Calculated properties

TaRhAuZn (P4mm)
functional: r2SCAN
interband imaginary permittivity ε″ at 3 eV: 11
interband imaginary permittivity ε″ at 5 eV: 9.8

Y3C2 (R-3c)
functional: r2SCAN
interband imaginary permittivity ε″ at 0.5 eV: 10
interband imaginary permittivity ε″ at 0.75 eV: 8.5
interband imaginary permittivity ε″ at 1 eV: 12
interband imaginary permittivity ε″ at 1.25 eV: 12
interband imaginary permittivity ε″ at 1.5 eV: 15
interband imaginary permittivity ε″ at 2 eV: 12

UCo2Si2 (I4/mmm)
functional: r2SCAN
interband imaginary permittivity ε″ at 3 eV: 9.4
interband imaginary permittivity ε″ at 5 eV: 10

Sc<sub>6</sub>Ni<sub>5</sub>Ag (Cmmm, #65)
functional: r2SCAN
interband imaginary permittivity ε″ at 0.5 eV: 16
interband imaginary permittivity ε″ at 0.75 eV: 13
interband imaginary permittivity ε″ at 1 eV: 13
interband imaginary permittivity ε″ at 1.25 eV: 7.8
interband imaginary permittivity ε″ at 1.5 eV: 5.8
interband imaginary permittivity ε″ at 2 eV: 6.8

CrNiPt<sub>2</sub> (I4/mmm, #139)
functional: r2SCAN
interband imaginary permittivity ε″ at 0.5 eV: 108
interband imaginary permittivity ε″ at 0.75 eV: 64
interband imaginary permittivity ε″ at 1 eV: 47
interband imaginary permittivity ε″ at 1.25 eV: 32
interband imaginary permittivity ε″ at 1.5 eV: 25
interband imaginary permittivity ε″ at 2 eV: 20

Ca2MgAl (P4/mmm)
functional: r2SCAN
interband imaginary permittivity ε″ at 3 eV: 7.0
interband imaginary permittivity ε″ at 5 eV: 2.8

Th<sub>2</sub>Zn (I4/mcm, #140)
functional: r2SCAN
interband imaginary permittivity ε″ at 3 eV: 9.8
interband imaginary permittivity ε″ at 5 eV: 5.5

Y4Cu2ZnAl (R-3m)
functional: r2SCAN
interband imaginary permittivity ε″ at 0.5 eV: 55
interband imaginary permittivity ε″ at 0.75 eV: 24
interband imaginary permittivity ε″ at 1 eV: 16
interband imaginary permittivity ε″ at 1.25 eV: 15
interband imaginary permittivity ε″ at 1.5 eV: 16
interband imaginary permittivity ε″ at 2 eV: 14

FePd<sub>4</sub>Ag (Pmmm, #47)
functional: r2SCAN
interband imaginary permittivity ε″ at 0.5 eV: 51
interband imaginary permittivity ε″ at 0.75 eV: 45
interband imaginary permittivity ε″ at 1 eV: 38
interband imaginary permittivity ε″ at 1.25 eV: 36
interband imaginary permittivity ε″ at 1.5 eV: 36
interband imaginary permittivity ε″ at 2 eV: 22

Ba<sub>2</sub>Mg<sub>3</sub>GaSn<sub>4</sub> (P-4m2, #115)
functional: r2SCAN
interband imaginary permittivity ε″ at 3 eV: 17
interband imaginary permittivity ε″ at 5 eV: 4.9

La<sub>2</sub>Ir<sub>3</sub>PdSn<sub>4</sub> (P-4m2, #115)
functional: r2SCAN
interband imaginary permittivity ε″ at 3 eV: 9.2
interband imaginary permittivity ε″ at 5 eV: 7.4

HfTi<sub>2</sub>Ni<sub>2</sub> (P4/mbm, #127)
functional: r2SCAN
interband imaginary permittivity ε″ at 0.5 eV: 83
interband imaginary permittivity ε″ at 0.75 eV: 72
interband imaginary permittivity ε″ at 1 eV: 58
interband imaginary permittivity ε″ at 1.25 eV: 45
interband imaginary permittivity ε″ at 1.5 eV: 31
interband imaginary permittivity ε″ at 2 eV: 20